First-principles data

* LuScCF2 (C2/m): r²SCAN+SOC (remark: doubtful) hole effective mass (harmonic mean over directions) 0.882 m0